| compound | symmetry | system | theory | remark | result |
|---|---|---|---|---|---|
| NiAs-type scandium monotelluride | - | +1% uniaxial strain along [1-100] | LAK | doubtful | Fermi velocity averaged over the Fermi surface 3.011 10⁵ m/s |
| Ni<sub>3</sub>Hf | Pm-3m, cubic | on the lattice of HfIr3 | DFT (r2SCAN) | - | Fermi velocity averaged over the Fermi surface 1.986 10⁵ m/s; highest spin magnetic moment among all atomic sites 0.000 μ_B |